Computed values

formula	case	functional	remark	mean Bader charge of the interlayer's Cl atoms [e]	shortest Cl-Al distance [Å]	shortest Cl-Ni distance [Å]
CsCl-structured NiAl(110) on both sides of 3.4 Cl atoms per square nanometre	bottom-up layer sequence, 0° between close-packed rows	DFT-r2SCAN	an idealized interface; a lower structure may exist	-0.82	2.27	2.24